Calculated properties

## Si–C bond scission by water in the low-k SiOCH cluster model Si(OH)₃–CH₃ under aqueous conditions, microsolvated with 1 extra H2O, in neat H2O, adduct-free direct route
PBE0-D3(BJ)/SMD//B3LYP-D4 results
remark: this method missed its lab check
Gibbs energy barrier at 25 °C (largest rise from the reactants or any minimum reached first): 199.2 kJ/mol
log10 of the Eyring rate per bond in s⁻¹ (25 °C, in pure water): -22.1